At the PBE+D3(BJ) level, NbW3S3Se5 (Cm, No. 8) (uniaxial [001] strain of -0.5%) shows a largest S–ligand distance in the first coordination shell of 2.445 Å and an average lateral strain of 0.099 %. According to PBE, manganese nickel indium antimonide (Mn2Ni4InSb) (R-3m, No. 166) ((0001) biaxial strain, ε = +0.5%) has a mean density of states in a window of roughly ±0.2 eV centred on EF of 0.643 states/eV per atom, a spin polarization near EF of -27.70 %, a maximum local spin moment of 3.617 μB, an elastic strain energy of 0.537 meV per atom and a mean in-plane stress (negative in compression) of 1.305 GPa.